r²SCAN+rVV10 gives K3NaHfTe4 (Pnma, No. 62) a magnetic moment of 0.00 μB/atom. HSE06 gives Mg2CdCl6 (P-31m, No. 162) a calculated band gap of 5.73 eV.